Computed values

| Compound | System | Functional | Remark | Average Born effective charge of O along the a axis [e] | Average Z*_bb(O) [e] | Average c-axis Born charge of oxygen [e] |
|---|---|---|---|---|---|---|
| perovskite-structured PbTiO₃ | (111) thin film under +2% biaxial strain, SG Cm, pseudocubic a ≤ b ≤ c | PBEsol on r2SCAN+rVV10 geometries | not checked against measurements | -3.23 | -3.23 | -2.98 |
| perovskite CaTiO3 with 6 Ba for Ca and 6 Zr for Ti in 8 formula units | one quasi-random cell, stress-free, space group P1, pseudocubic axes a ≤ b ≤ c | PBEsol on r2SCAN+rVV10 geometries | not checked against measurements | -2.93 | -2.94 | -2.81 |
| (001) MgO/ZnO superlattice in the rock-salt structure | 1 cation planes alternating with 1, at zero stress, P4/mmm space group, pseudo-cubic axes ordered a ≤ b | PBEsol on r2SCAN+rVV10 geometries | not checked against measurements | -2.18 | -2.18 | -2.19 |
| P-doped anatase TiO₂ (4 P on Ti sites and 1 Ti vacancy per 16 formula units) | relaxed to zero stress, lowest-energy configuration sampled, SG P1, axes as in ideal anatase, a ≤ b | PBEsol on r2SCAN+rVV10 geometries | not checked against measurements | -2.61 | -2.29 | -2.18 |